Calculations on the CuAu-type GaInAs₂(001) surface with r2SCAN+rVV10 yield a surface energy σ of 0.9 J/m².